First-principles data

Compound & Symmetry & Case & Method & Remark & Result \\
\hline
GeSi$_{5}$ & Pmn2$_{1}$, No. 31 & - & HSE06 hybrid DFT & - & unit cell dimension a 3.874 Å; unit-cell parameter b 11.62 Å; unit-cell parameter c 5.474 Å; calculated density 2.873 g cm⁻³; nearest-neighbor distance averaged over all atoms 2.360 Å; smallest separation between two non-hydrogen atoms 2.350 Å \\
V$_{6}$AlSn & Pm-3, No. 200 & Ga-for-Al substitution ($\mathrm{Ga_{Al}}$), 1 out of 4 & r2SCAN meta-GGA & - & spin polarization near the Fermi level -25.28 %; net spin magnetic moment per cell 10.48 μB; largest local magnetic moment (spin contribution) 0.351 μB \\
ordered Mo$_{0.5}$W$_{0.5}$Pt & C2/m, No. 12 & - & DFT (PBEsol) & - & ΔE$_{f}$ -0.3 eV/atom \\
ordered MgGe$_{0.5}$Si$_{0.5}$N$_{2}$ & Pmn2$_{1}$, No. 31 & - & r2SCAN meta-GGA & - & ΔE$_{f}$ -1.0 eV/atom \\
ordered PbSnSe$_{1.5}$Te$_{0.5}$ & Amm2, No. 38 & - & HSE06 hybrid DFT & doubtful: it includes the strain energy of another functional's geometry & ΔE$_{f}$ -0.5 eV/atom \\
SrMg2P2O8 & P-3 & - & HSE06 hybrid DFT & - & calculated minimum vertical band gap 6.681 eV \\
TcP3 & Pnma & - & DFT (PBEsol) & - & average volume per atom 15 Å^3/atom \\
TiSnTaS$_{6}$ & Cm, No. 8 & - & r2SCAN+D3(BJ) & - & unit cell dimension a 13.16 Å; unit-cell parameter b 3.479 Å; unit-cell parameter c 8.465 Å \\